DFT results

Within r2SCAN, tetragonal NbO₄Sc (P4̄2₁m, #113) is found to have a formation energy per atom of -3.3 eV/atom.